compound & space group & functional & hole mass (harmonic mean over directions) [m_e] \\
\hline
GaY5N6 & Amm2 & GGA-PBEsol & 0.347 \\